Computed values

* baddeleyite-type HfO₂, H–vacancy defect pair (Hᵢ–V(O)): r²SCAN binding energy (positive if they attract) (v_O(+2) + H_i(+1) → v_O–H_i(+3)) -0.24 eV, binding energy (positive if they attract) (v_O(0) + H_i(-1) → v_O–H_i(-1)) 0.77 eV, binding energy (positive if they attract) (v_O(-1) + H_i(-1) → v_O–H_i(-2)) 0.67 eV